r²SCAN-D4/SMD//B3LYP-D4 predicts that the wet-etch step in which aqueous HF2⁻ breaks the Ge-Si bond of the SiGe cluster model Ge(SiH3)3-SiH3 (3 further explicit waters, etchant at 1 mol/L, direct path with no adduct) (remark: this method missed its lab check; the change with temperature is unreliable; ωB97M-V's barriers for Ge and SiGe are far above those from measured etch rates) has a log₁₀(k_TST/s⁻¹) per bond (80 °C, [etchant] = 1 M) of -14.7.

PBE0-D3(BJ)/SMD//B3LYP-D4 gives Ge–O bond cleavage in Ge(OH)2F-OSiH3 (a cluster model of SiGe oxide) by aqueous HF2⁻ (3 further explicit waters, etchant at 1 mol/L, associative path) (remark: this method missed its lab check; the change with temperature is unreliable) a log₁₀(k_TST/s⁻¹) per bond (80 °C, [etchant] = 1 M) of 7.5.

ωB97M-V/C-PCM//B3LYP-D4 gives Si–N bond cleavage by HF together with H3O⁺ in the silicon nitride cluster model Si(NH2)2(OH)-NHSiH3 in aqueous solution (3 further explicit waters, etchant at 1 mol/L, its parts already together, associative path) (remark: this method missed its lab check; the change with temperature is unreliable; probably overstates the barrier, as another protonated group would leave first; ωB97M-V's Si-N barriers are far below those from measured etch rates) a log₁₀(k_TST/s⁻¹) per bond (80 °C, [preassociated etchant] = 1 M) of 6.6.

LC-ωPBE-D3(BJ)/SMD//B3LYP-D4 predicts that the H3O⁺-promoted hydrolysis of the Si–N bond of the Si3N4 model cluster Si(NHSiH3)2(OH)-NHSiH3 in water (3 further explicit waters, etchant at 1 mol/L, associative path) (remark: this method missed its lab check; the change with temperature is unreliable; ωB97M-V's Si-N barriers are far below those from measured etch rates) has a log₁₀(k_TST/s⁻¹) per bond (80 °C, [etchant] = 1 M) of 3.4 and a log₁₀(k_TST/s⁻¹) per bond (160 °C, [etchant] = 1 M) of 3.3.

r²SCAN-D4/SMD//B3LYP-D4 predicts that Ge-Sn bond oxidation in GeSn (modeled as a GeF3-SnH3 cluster) by peracetic acid (PAA) in aqueous solution (3 further explicit waters, etchant at 1 mol/L, multistep oxidation) (remark: this method missed its lab check; the change with temperature is unreliable) has a log₁₀(k_TST/s⁻¹) per bond (80 °C, [etchant] = 1 M) of 1.3.

PBE0-D3(BJ)/SMD//B3LYP-D4 predicts that the HF2⁻-induced cleavage in water of the Si-Cl bond of Si(OSiH3)(OH)2-Cl (a model cluster for SiO2 containing Cl residues) (3 further explicit waters, etchant at 1 mol/L, associative path) (remark: this method missed its lab check; the change with temperature is unreliable) has a log₁₀(k_TST/s⁻¹) per bond (80 °C, [etchant] = 1 M) of 6.3.

r²SCAN-D4/SMD//B3LYP-D4 gives the aqueous cleavage of the Si-Si bond of SiH2(OH)-SiH2BH3⁻ (a cluster model of boron-doped silicon) by HF (3 further explicit waters, etchant at 1 mol/L, associative path) (remark: this method missed its lab check; the change with temperature is unreliable) a log₁₀(k_TST/s⁻¹) per bond (80 °C, [etchant] = 1 M) of -6.5.

ωB97M-V/C-PCM//B3LYP-D4 predicts that neutral Ga–O bond hydrolysis in GaF2(H2O)–OGa(OH)2(H2O) (Ga2O3 cluster model) in water (3 further explicit waters, in pure water, hydrolysis) (remark: this method missed its lab check; the change with temperature is unreliable; the metal has fewer neighbors than in many solids, so may react far more easily than its film; the metal may hold too few waters; ωB97M-V's barriers on metals are below measured ones; forms with a further bridge, which can be much lower, were left out) has a log₁₀(k_TST/s⁻¹) per bond (pure H₂O, 80 °C) of 6.7 and a log₁₀(k_TST/s⁻¹) per bond (pure H₂O, 160 °C) of 7.8.

r²SCAN-D4/SMD//B3LYP-D4 predicts that Si–C bond cleavage in the SiC or SiCO cluster model Si(OH)3-CH2SiH3 by HF in aqueous solution (3 further explicit waters, etchant at 1 mol/L, dissociative path) (remark: this method missed its lab check; the change with temperature is unreliable) has a log₁₀(k_TST/s⁻¹) per bond (80 °C, [etchant] = 1 M) of -8.9.

PBE0-D3(BJ)/SMD//B3LYP-D4 gives the aqueous oxidation of the Si-H bond of Si(BH3⁻)(SiH3)(OH)-H (a cluster model of silicon with boron) by HO2⁻ (3 further explicit waters, etchant at 1 mol/L, multistep oxidation) (remark: this method missed its lab check; the change with temperature is unreliable; continuum solvation is poor at so high a charge) a log₁₀(k_TST/s⁻¹) per bond (80 °C, [etchant] = 1 M) of -1.1.

ωB97M-V/C-PCM//B3LYP-D4 predicts that aqueous-phase Si–O bond scission in the SiO2 cluster model Si(OH)3-OSi(OH)3 by CH3COOH (3 further explicit waters, etchant at 1 mol/L, associative path) (remark: this method missed its lab check; the change with temperature is unreliable) has a log₁₀(k_TST/s⁻¹) per bond (80 °C, [etchant] = 1 M) of 0.4.

LC-ωPBE-D3(BJ)/SMD//B3LYP-D4 gives Si–Si bond scission by aqueous OH⁻ in Si(SiH3)(SnH3)(OH)-SiH3 (SiGeSn cluster model) (3 further explicit waters, etchant at 1 mol/L, associative path) (remark: this method missed its lab check; the change with temperature is unreliable) a log₁₀(k_TST/s⁻¹) per bond (80 °C, [etchant] = 1 M) of 4.9.

r²SCAN-D4/SMD//B3LYP-D4 gives the reaction of SiF3-OPO(OH)2 (phosphosilicate glass model cluster) with HF in water to break the Si–O bond (3 further explicit waters, etchant at 1 mol/L, associative path) (remark: this method missed its lab check; the change with temperature is unreliable) a log₁₀(k_TST/s⁻¹) per bond (80 °C, [etchant] = 1 M) of 7.4.

PBE0-D3(BJ)/SMD//B3LYP-D4 gives the aqueous cleavage of the Si-N bond of Si(NH2)3-NHBH2 (a cluster model of SiBN) by HF (3 further explicit waters, etchant at 1 mol/L, associative path) (remark: this method missed its lab check; the change with temperature is unreliable; probably overstates the barrier, as another protonated group would leave first; ωB97M-V's Si-N barriers are far below those from measured etch rates) a log₁₀(k_TST/s⁻¹) per bond (80 °C, [etchant] = 1 M) of -1.4.

PBE0-D3(BJ)/SMD//B3LYP-D4 predicts that the aqueous cleavage of the Si-N bond of Si(SiH3)(NH2)2-NHSiH3 (a cluster model of silicon-rich nitride) by acid hydrolysis with H3O⁺ (3 further explicit waters, etchant at 1 mol/L, associative path) (remark: this method missed its lab check; the change with temperature is unreliable; probably overstates the barrier, as another protonated group would leave first; ωB97M-V's Si-N barriers are far below those from measured etch rates) has a log₁₀(k_TST/s⁻¹) per bond (80 °C, [etchant] = 1 M) of 4.2 and a log₁₀(k_TST/s⁻¹) per bond (160 °C, [etchant] = 1 M) of 5.6.

LC-ωPBE-D3(BJ)/SMD//B3LYP-D4 predicts that the aqueous cleavage of the Si-Si bond of Si(OH)-Si under the dimer of a nine-atom cage cut from Si(100) and capped with H (a cluster model of silicon) by HF (3 further explicit waters, etchant at 1 mol/L, associative path) (remark: this method missed its lab check; the change with temperature is unreliable) has a log₁₀(k_TST/s⁻¹) per bond (80 °C, [etchant] = 1 M) of -2.5.

PBE0-D3(BJ)/SMD//B3LYP-D4 gives the breaking of the germanium-germanium bond in GeF3-GeH3 (a molecular model of germanium) by the OH⁻ ion in water (3 further explicit waters, etchant at 1 mol/L, associative path) (remark: this method missed its lab check; the change with temperature is unreliable; ωB97M-V's barriers for Ge and SiGe are far above those from measured etch rates) a log₁₀(k_TST/s⁻¹) per bond (80 °C, [etchant] = 1 M) of -7.1.

PBE0-D3(BJ)/SMD//B3LYP-D4 predicts that the wet-etch step in which aqueous HF2⁻ breaks the Si-Ge bond of the SiGe cluster model Si(OH)3-GeH3 (3 further explicit waters, etchant at 1 mol/L, associative path) (remark: this method missed its lab check; the change with temperature is unreliable; ωB97M-V's barriers for Ge and SiGe are far above those from measured etch rates) has a log₁₀(k_TST/s⁻¹) per bond (80 °C, [etchant] = 1 M) of 4.3.

ωB97M-V/C-PCM//B3LYP-D4 gives the hydrolysis of the Si–H bond of the silicon cluster model Si(SiH3)(OH)2-H in water (3 further explicit waters, in pure water, associative path) (remark: this method missed its lab check; the change with temperature is unreliable) a log₁₀(k_TST/s⁻¹) per bond (pure H₂O, 80 °C) of -3.4 and a log₁₀(k_TST/s⁻¹) per bond (pure H₂O, 160 °C) of -2.0.

r²SCAN-D4/SMD//B3LYP-D4 gives the aqueous cleavage of the Ge-O bond of Ge(GeH3)3-OH (a cluster model of germanium) by F⁻ (3 further explicit waters, etchant at 1 mol/L, associative path) (remark: this method missed its lab check; the change with temperature is unreliable) a log₁₀(k_TST/s⁻¹) per bond (80 °C, [etchant] = 1 M) of 1.2.

LC-ωPBE-D3(BJ)/SMD//B3LYP-D4 predicts that the aqueous cleavage of the Si-O bond of Si(OH)-O at a corner of the cage Si4O6, whose other corners bear H (a cluster model of SiO2) by F⁻ (3 further explicit waters, etchant at 1 mol/L, associative path) (remark: this method missed its lab check; the change with temperature is unreliable) has a log₁₀(k_TST/s⁻¹) per bond (80 °C, [etchant] = 1 M) of 5.3.

PBE0-D3(BJ)/SMD//B3LYP-D4 gives Sn–O bond cleavage in Sn(OH)3-OSn(OH)3 (a cluster model of SnO2) by Cl⁻ in aqueous solution (3 further explicit waters, etchant at 1 mol/L, a path on which the metal first binds the new group) (remark: this method missed its lab check; the change with temperature is unreliable; the metal has fewer neighbors than in many solids, so may react far more easily than its film; the metal may hold too few waters; ωB97M-V's barriers on metals are below measured ones; forms with a further bridge, which can be much lower, were left out) a log₁₀(k_TST/s⁻¹) per bond (80 °C, [etchant] = 1 M) of 6.7.

LC-ωPBE-D3(BJ)/SMD//B3LYP-D4 gives the aqueous cleavage of the Si-C bond of Si(OH)3-CH2OH (a cluster model of a low-k film, as made or after a plasma) by F⁻ (3 further explicit waters, etchant at 1 mol/L, associative path) (remark: this method missed its lab check; the change with temperature is unreliable) a log₁₀(k_TST/s⁻¹) per bond (80 °C, [etchant] = 1 M) of -12.3.

LC-ωPBE-D3(BJ)/SMD//B3LYP-D4 gives the aqueous cleavage of the Si-O bond of SiH(OSiH3)2-OSiH3 (a cluster model of hydrogen silsesquioxane) by F⁻ (3 further explicit waters, etchant at 1 mol/L, associative path) (remark: this method missed its lab check; the change with temperature is unreliable) a log₁₀(k_TST/s⁻¹) per bond (80 °C, [etchant] = 1 M) of -0.4.

LC-ωPBE-D3(BJ)/SMD//B3LYP-D4 gives the wet-etch step in which aqueous OH⁻ cleaves SiCl(OH)2-Cl at the Si-Cl bond (3 further explicit waters, etchant at 1 mol/L, direct path with no adduct) (remark: this method missed its lab check; the change with temperature is unreliable) a log₁₀(k_TST/s⁻¹) per bond (80 °C, [etchant] = 1 M) of 5.3.

r²SCAN-D4/SMD//B3LYP-D4 gives aqueous-phase scission of the silicon–oxygen bond in SiF3-OSi(OSiH3)3 (a molecular model for SiO2) by H3PO4 (3 further explicit waters, etchant at 1 mol/L, associative path) (remark: this method missed its lab check; the change with temperature is unreliable) a log₁₀(k_TST/s⁻¹) per bond (80 °C, [etchant] = 1 M) of 4.7 and a log₁₀(k_TST/s⁻¹) per bond (160 °C, [etchant] = 1 M) of 4.1.

ωB97M-V/C-PCM//B3LYP-D4 gives the aqueous Si(OH)2F-H + H2O reaction (Si-H cleavage) (3 further explicit waters, in pure water, associative path) (remark: this method missed its lab check; the change with temperature is unreliable) a log₁₀(k_TST/s⁻¹) per bond (pure H₂O, 80 °C) of -1.7 and a log₁₀(k_TST/s⁻¹) per bond (pure H₂O, 160 °C) of -0.6.

PBE0-D3(BJ)/SMD//B3LYP-D4 predicts that the aqueous cleavage of the Si-N bond of Si(NHSiH3)2(OH)-NHSiH3 (a cluster model of silicon nitride) by NH3 (3 further explicit waters, etchant at 1 mol/L, associative path) (remark: this method missed its lab check; the change with temperature is unreliable; ωB97M-V's Si-N barriers are far below those from measured etch rates) has a log₁₀(k_TST/s⁻¹) per bond (80 °C, [etchant] = 1 M) of -2.2.

ωB97M-V/C-PCM//B3LYP-D4 gives the wet-etch step in which aqueous OH⁻ breaks the Ge-Si bond of the SiGe cluster model Ge(GeH3)(SiH3)(OH)-SiH3 (3 further explicit waters, etchant at 1 mol/L, associative path) (remark: this method missed its lab check; the change with temperature is unreliable; ωB97M-V's barriers for Ge and SiGe are far above those from measured etch rates) a log₁₀(k_TST/s⁻¹) per bond (80 °C, [etchant] = 1 M) of -1.4.

PBE0-D3(BJ)/SMD//B3LYP-D4 gives the wet-etch step in which aqueous HF2⁻ breaks the Al-O bond of the Al2O3 cluster model Al(OH)F(H2O)-OAl(OH)2(H2O) (3 further explicit waters, etchant at 1 mol/L, a path on which the metal first binds the new group) (remark: this method missed its lab check; the change with temperature is unreliable; the metal has fewer neighbors than in many solids, so may react far more easily than its film; the metal may hold too few waters; ωB97M-V's barriers on metals are below measured ones; forms with a further bridge, which can be much lower, were left out) a log₁₀(k_TST/s⁻¹) per bond (80 °C, [etchant] = 1 M) of 7.5.

LC-ωPBE-D3(BJ)/SMD//B3LYP-D4 gives the aqueous cleavage of the Si-O bond of Si(OH)2-O in the ring Si(OH)2O(SiH2O)2 (a cluster model of strained SiO2) by water (3 further explicit waters, in pure water, associative path) (remark: this method missed its lab check; the change with temperature is unreliable) a log₁₀(k_TST/s⁻¹) per bond (pure H₂O, 80 °C) of -0.7 and a log₁₀(k_TST/s⁻¹) per bond (pure H₂O, 160 °C) of 0.1.

LC-ωPBE-D3(BJ)/SMD//B3LYP-D4 gives the aqueous cleavage of the Si-Si bond of SiH(OH)-SiH2 in the ring SiH(OH)(SiH2)3 (a cluster model of amorphous silicon) by water (3 further explicit waters, in pure water, direct path with no adduct) (remark: this method missed its lab check; the change with temperature is unreliable) a log₁₀(k_TST/s⁻¹) per bond (pure H₂O, 80 °C) of 0.3 and a log₁₀(k_TST/s⁻¹) per bond (pure H₂O, 160 °C) of 1.2.